Calculations on La2 Mo4 O16 Pb1 (C2, no. 5) with r²SCAN yield a cell volume per atom of 15 Å3/atom.